Simulation summary

1. Si dangling bond (backed by two Ge and one O) with added O near the interface of HfO2/SiO2 on Si0.75Ge0.25(001) strained to Si, 0.4 Å into the Si0.75Ge0.25 from interface 4, the lower (001) face of Si0.75Ge0.25 against SiO2: HISS (remark: one site in one model; one charge is only metastable; a lower structure may be missing; the same calculation in HSE06 missed its lab check) transition level above valence band of Si0.75Ge0.25 (+1/0) -0.06 eV
2. a Si vacancy near the interface of pseudomorphic Si0.75Ge0.25 on Si(001), 3.4 Å into the Si from interface 1, at a site bonded to 4 Si: TASK (remark: one site in one model; a nearby site is lower; a lower state of another sort isn't counted; the same calculation in HSE06 missed its lab check) transition level above valence band of Si0.75Ge0.25 (0/-1) 0.36 eV
3. H_i near the SiO2/Si-strained Si0.75Ge0.25(110) interface, 0.1 Å into the Si0.75Ge0.25 from interface 2, bonded to 1 O at charge +1, bonded to 1 Si at charge -1: HISS (remark: one site in one model; a metastable level in HSE06; its depth differs with its charge; the same calculation in HSE06 missed its lab check) transition level above valence band of Si0.75Ge0.25 (+1/0) 1.10 eV